Computed values

Ge2Bi2Se5, sheet | DFT-r2SCAN | IP: 5.63 eV
Sb2S3 (antimony trisulfide), two-dimensional (2D) nanosheet, εxx = +1.6%, other strain components zero, x ∥ shortest lattice vector | DFT-PBEsol | IP: 5.42 eV